Computed values

At the Boltzmann equation in r2SCAN, with In's mass set to 27 level, InLuO3 (Ibca) (temperature: 300, mass of: In, mass: 27.0) shows an average lattice thermal conductivity at 300 K (BTE, r2SCAN) with the atomic mass of one element changed of 10.32 W m⁻¹ K⁻¹, a maximum directional κL at 300 K from the r2SCAN phonon Boltzmann transport equation with one element's mass modified of 11.21 W m⁻¹ K⁻¹, a κ_lat along the lowest-conductivity axis (T = 300 K, BTE, r²SCAN, mass of one atomic species changed) of 8.70 W m⁻¹ K⁻¹, a κL,max/κL,min at 300 K (r²SCAN, BTE, mass of one element modified) of 1.29, a κ_lat (avg., isotopically pure, 300 K, r2SCAN-BTE, mass of one element modified) of 10.33 W m⁻¹ K⁻¹ and a mean relative phonon linewidth at 300 K (BTE, r2SCAN, one element's mass changed) of 1.51 %.
According to r²SCAN, the (211) surface of CaTa2O6 (Pbcn) has a surface formation energy of 1.10 J m⁻².
According to r2SCANh, of the electrons alone, at long wavelengths, Cu2HgS3SeSi (Cm) has a birefringence δ of 0.164 and a refractive index n of 2.762.
At the r²SCAN level, the (102) Ge2W surface (Pnma) shows a surface formation energy of 1.73 J m⁻².
According to LDA, the (101) Ge2Sc surface (Cmcm) has a surface formation energy of 1.38 J m⁻².
According to r²SCAN, BaGaO7YZn3 (P6_3mc) has a magnetic moment per atom of 0.00 Bohr magnetons per atom.
At the r²SCAN level, Ca2IrP2Pd (Pmc2_1) shows a formation energy per atom of -1.07 eV atom⁻¹.
At the DD-r2SCANH with spin-orbit coupling level, NbVO5 (P4/nmm) shows a computed VBM–CBM gap of 3.70 eV.
According to Boltzmann equation in r2SCAN, with Ca's mass set to 87.6, As2CaMg2 (P-3m1) (temperature: 300, grain: 20, mass of: Ca, mass: 87.6) has an average lattice thermal conductivity at 300 K (BTE, r2SCAN) with the atomic mass of one element changed of 6.00 W m⁻¹ K⁻¹, a maximum directional κL at 300 K from the r2SCAN phonon Boltzmann transport equation with one element's mass modified of 6.03 W m⁻¹ K⁻¹, a κ_lat along the lowest-conductivity axis (T = 300 K, BTE, r²SCAN, mass of one atomic species changed) of 5.93 W m⁻¹ K⁻¹, a κL,max/κL,min at 300 K (r²SCAN, BTE, mass of one element modified) of 1.02, a κ_lat (avg., isotopically pure, 300 K, r2SCAN-BTE, mass of one element modified) of 6.16 W m⁻¹ K⁻¹ and a mean relative phonon linewidth at 300 K (BTE, r2SCAN, one element's mass changed) of 1.01 %.
At the GGA-PBEsol level, the (011) Cu4Sc3Si4 surface (Immm) shows a surface formation energy of 1.89 J m⁻².
According to Boltzmann equation in PET-MAD, on a structure that the potential relaxed and DFT didn't, InNbO4 (P2/c) (temperature: 300) has a MLIP-BTE fraction of phonon thermal conductivity arising from intermode tunneling at 300 K of 4.48 %, a four-phonon scattering fraction for heat-carrying phonons at 300 K (BTE, MLIP) of 4.7 %, a mean free path above which phonons carry half of the heat at 300 K (Boltzmann transport, machine-learned potential) of 33.4 nm, a lattice thermal conductivity κa at 300 K (Boltzmann transport, ML potential) of 8.93 W m⁻¹ K⁻¹, a κ_lat along the b axis at 300 K from the phonon Boltzmann equation with a machine-learned potential of 6.27 W m⁻¹ K⁻¹ and a lattice contribution to the c-axis thermal conductivity at 300 K from Boltzmann transport theory with a machine learning potential (MLP) of 12.61 W m⁻¹ K⁻¹.
At the HSE level, ordered Mg0.8Hg0.2S (Cmc2_1) shows a computed VBM–CBM gap of 3.33 eV.
At the GGA-PBEsol level, the (001) surface of Nd2IrAg (P21/m) shows a work function Φ of 2.56 eV.
According to r2SCAN+U, LiCrP2O7 (P21) has a mass per unit volume of 3.07 g/cc and an energy relative to competing phases of -23 meV atom⁻¹. In experiments on it, the density is 3.09 g/cm³ (calculated from X-ray cell, X-ray diffraction).
According to r2SCAN+U, CuGdO3 (R-3c) has a compression modulus of 186 GPa.
At the r2SCAN+rVV10 level, lead-tin yellow type I (O4Pb2Sn) (P4_2/mbc) shows a cell volume per atom of 17.2 Å3/atom.
At the Meep, on r2SCAN+rVV10 level, In2Pt2Sc (P-3m1) shows a wire-grid extinction ratio (ER) at λ = 193 nm of 20.0 dB and an optical transmission through the wire-grid polarizer (WGP) at 193 nm of 30 %.
At the r²SCAN level, Ge2Ni3Zr (C2/m) (remark: the magnetic order is undecided) shows a max. atomic moment of 0.24 Bohr magnetons, a μ0M of 0.00 T, an absolute spin polarisation at the Fermi level of 0.00 % and a magnetic energy difference ΔE = E_other − EFM (lowest-energy other order) of -2 meV per magnetic atom.
According to r2SCAN+U, CuH6O6Sr2 (P2_1/c) (remark: without LO-TO splitting) has a highest optical phonon frequency at Γ of 3689 1/cm.
At the AMSET without the carriers' screening of phonons (r2SCAN's bands fitted to HSE06's, with spin-orbit coupling) level, BeHgSe2 (I-42d) (temperature: 300, bands: hse06, carriers: electrons, doping: 19) shows a Seebeck coefficient calculated with AMSET at 300 K and an electron concentration of 10¹⁹ cm⁻³ of -104 μV/K, an n-type PF_max at 300 K calculated with AMSET of 2.1 μW/(cm K²), an n-type PF_max at 300 K (AMSET, best axis) of 2.3 μW/(cm K²), a ratio of the maximum n-type power factor along the best axis to the worst-axis power factor at the same carrier concentration (AMSET, 300 K) of 1.3 and a peak n-type ZT at 300 K with an assumed lattice thermal conductivity of 0.06.
According to r²SCAN, the (102) AgGa5S8 surface (P-4) has a surface formation energy of 0.46 J m⁻².
According to r²SCAN, SbSr (P-62m) (remark: without scattering by electrons) has a κph,a (300 K, r2SCAN BTE) of 2.45 W m⁻¹ K⁻¹, a κph(300 K) parallel to b from the Peierls–Boltzmann equation at the r²SCAN level of 2.45 W m⁻¹ K⁻¹, a c-axis lattice thermal conductivity at 300 K from the Boltzmann transport equation with r2SCAN of 2.74 W m⁻¹ K⁻¹, an isotropic average of the lattice thermal conductivity tensor at 300 K without isotopic disorder (phonon Boltzmann equation, r2SCAN meta-GGA) of 2.55 W m⁻¹ K⁻¹ and a lattice thermal conductivity along the most conductive direction at 300 K (BTE, r2SCAN) of 2.74 W m⁻¹ K⁻¹.
At the r²SCAN level, Ba12PtAu6 (R-3) shows a mass per unit volume of 6.08 g/cc, an energy relative to competing phases of 21 meV atom⁻¹, a cohesive energy Ec of 3.29 eV atom⁻¹ and a density of states at the Fermi energy of 0.78 per eV per atom.
At the HSE level, Sc2Ti2O7 (C2/m) shows a computed minimum direct band gap of 5.57 eV.
According to r²SCAN, Al3Y2 (Fdd2) has a shear modulus G of 47 GPa and an elastic modulus (E) of 116 GPa.
At the r²SCAN level, O6Si2Zr (C2/c) (temperature: 300) shows a lattice thermal conductivity along the most conductive direction at 300 K (BTE, r2SCAN) of 3.93 W m⁻¹ K⁻¹, an isotropic average of the lattice thermal conductivity tensor at 300 K without isotopic disorder (phonon Boltzmann equation, r2SCAN meta-GGA) of 3.14 W m⁻¹ K⁻¹, a four-phonon scattering rate of heat-carrying phonons normalized to their total rate at 300 K (Boltzmann equation, r2SCAN functional) of 21.5 %, a cutoff MFP giving half of the total lattice thermal conductivity at 300 K by the BTE with the r2SCAN meta-GGA of 35.9 nm, a κph,a (300 K, r2SCAN BTE) of 2.60 W m⁻¹ K⁻¹ and a κph(300 K) parallel to b from the Peierls–Boltzmann equation at the r²SCAN level of 3.93 W m⁻¹ K⁻¹.
At the Boltzmann equation in r2SCAN+rVV10 level, monoclinic MnS4Sb2 (remark: without scattering by spins) shows a direction-averaged lattice thermal conductivity κL at 300 K from dispersion-corrected r2SCAN of 1.97 W m⁻¹ K⁻¹.
At the r2SCAN+rVV10 level, Rb4OCl2 (I-42d) shows a cell volume per atom of 28.9 Å3/atom.
At the strained cells' levels (r2SCAN, without spin-orbit coupling) level, InS (P6_3/mmc) shows a deformation potential constant for holes of 2.7 eV.
At the r²SCAN level, pyrochlore Ce2La2O7 shows a formation energy per atom of -3.69 eV atom⁻¹.
At the r2SCAN+U level, La5Mo2O12 (C2) shows a shear modulus G of 51 GPa and an elastic modulus (E) of 135 GPa.
At the r2SCAN, Reuss's bound at 300 K level, AlKTe2 (I4/mcm) shows a r2SCAN Reuss-averaged bulk modulus at 300 K of 18.1 GPa.